Simulation summary

Q: What does DFT-HSE06 give for Hf substituting for Zr (site 1 of 3) in Zr5TiN6 [C2/m] (1 in 15)?
A: The DOS within ~0.4 eV of E_F is 0.323 states/eV per atom.

Q: What does DFT-r2SCAN give for La₂PdGa₁₀(1 0 1) [I4/mmm, no. 139] (d_slab = 12.9 Å)?
A: The work function is 4.16 eV.

Task: estimate the DFT-r2SCAN result for LaPdAs [Cmcm, no. 63] (remark: doubtful: the average over energy may be far from the value at the Fermi level itself, and can even change the other way).
Answer: DOS within ~0.4 eV of E_F 0.425 states/eV per atom

Q: What does DFT-PBEsol give for CuAuSn [I4/mmm, no. 139]?
A: The DOS within ~0.4 eV of E_F is 0.297 states/eV per atom.

Q: What does r2SCAN+rVV10 give for Mn substituting for Al (site 2 of 3) in Ga5Al3N7P [Cm] (1 in 6) (remark: doubtful: the moment doesn't fit the electron count, so bands are partly filled on this k-mesh)?
A: The net spin magnetisation per cell is 4.4 Bohr magnetons and the maximum atom-resolved spin moment is 3.972 Bohr magnetons.

Task: estimate the r2SCAN+rVV10+SOC result for substitutional arsenic on the phosphorus site in YPt₃P [Pm, no. 6] (1/6 substitution).
Answer: DOS within ~0.4 eV of E_F 0.455 states/eV per atom

Task: estimate the DFT-r2SCAN result for a neutral Ta-on-Nb antisite (site 2 of 5) in TaNb14Sn [P4/mmm] (32-atom cell).
Answer: DOS within ~0.4 eV of E_F 1.093 states/eV per atom

Task: estimate the DFT-PBEsol result for a thin (110)-oriented layer of FeSi₂ (iron disilicide) (thickness ≈ 8 Å, Mn substituted for the outermost Fe) (remark: doubtful).
Answer: mean distance to the closest neighbouring atom 2.349 Å, thickness t measured between outermost atomic centres 6.352 Å and distance from a substituent to the closest unsubstituted atom of the slab 2.413 Å

Q: What does DFT (LDA) give for Ta₂NiAl₃(101̄0) [P6₃/mmc, no. 194] (d_slab = 8.8 Å)?
A: The DOS within ~0.2 eV of E_F is 0.664 states/eV per atom.

Q: What does DFT-PBEsol give for substitutional manganese on the titanium site (4-fold site) in Ti₃Si₂ [P4/mbm, no. 127] (1/18 substitution)?
A: The DOS within ~0.4 eV of E_F is 0.770 states/eV per atom, the spin polarization P close to the Fermi level is 3.12 %, the net spin magnetisation per cell is 1.589 Bohr magnetons and the maximum atom-resolved spin moment is 2.275 Bohr magnetons.

Q: What does DFT-HSE06 give for Mo₆PtNi [P4/mmm, no. 123]?
A: The DOS within ~0.4 eV of E_F is 0.665 states/eV per atom.

Task: estimate the PET-OMat-S (machine-learned potential) result for CoIrRu₁₆ [C2/m, no. 12].
Answer: transverse acoustic velocity v_T in polycrystalline form 3.697 km s⁻¹ and Debye temperature from elastic constants 510.9 K